Computed values

PBE predicts that Ge3C2 (Cm) has a crystallographic density D_x of 5.672 g/cc, an average nearest-neighbour interatomic distance of 1.949 Å, a cell parameter a of 19.46 Å, a cell length b of 3.081 Å, a unit cell dimension c of 4.866 Å and a lattice parameter β (conventional cell) of 103.9 °. LDA gives the (010) surface of Li2TaNbN4 (C2/m) (6.1 Å film) a VBM depth below vacuum of 4.73 eV.